When a H interstitial (H_i) in BaCl6Pt in C2/c (at the allowed chemical potentials that minimize its formation energy) is calculated with r²SCAN+rVV10 with HSE06 band edges, the formation energy at the VBM for charge state +1 is -0.98 eV, the formation energy at the VBM for charge state 0 is 1.21 eV and the formation energy at the VBM for charge state -1 is 3.72 eV.
When a Cl dopant on an O site (Cl_O) in ordered PbZr0.5Ti0.5O3 in R3m (9b position, fractional coordinates 0.17, 0.83, 0.29, optimal growth conditions for forming the defect) is calculated with r²SCAN with HSE06 band edges (remark: further charges may be stable), the formation energy at the VBM for charge state +1 is 0.09 eV.
We ran r²SCAN with HSE06 band edges on a S-on-Ga antisite (S_Ga) in Ga2S4Zn in P-42m (at the allowed chemical potentials that minimize its formation energy) and found that its formation energy at the VBM for charge state -3 is 9.29 eV.
When Br on Se's site in InSbSe in Cm (site 2a at 0.89 0 0.22, in the growth that favours it most) is calculated with r²SCAN+rVV10 with HSE06 band edges, the formation energy at the VBM for charge state +1 is -0.13 eV, the formation energy at the VBM for charge state -1 is 2.45 eV, the formation energy at the VBM for charge state -2 is 4.24 eV and the formation energy at the VBM for charge state -3 is 6.25 eV.